Computed values

## Ni3Si (Pm-3m), O_i diffusion, highest saddle point along the three-dimensional migration path, O adjacent to 4 Ni and 2 Si
DFT (r2SCAN) results
minimum O-Ni distance: 1.94 angstrom
minimum O-Si distance: 1.94 angstrom
O offset from the nearest ideal Ni position: 1.73 angstrom
oxygen hopping distance: 1.21 angstrom

## interstitially dissolved O at the Σ3 (111)[1-10] symmetric tilt grain boundary in CsCl-type NiAl, areal solute density 7.04 atoms/nm²
DFT (r2SCAN) results
shortest O–Ni interatomic distance: 1.97 angstrom
shortest O–Al interatomic distance: 2.03 angstrom
Bader charge of the O solute: -1.68 e
segregation-induced normal expansion of the grain boundary, relative to the undecorated boundary: 0.11 angstrom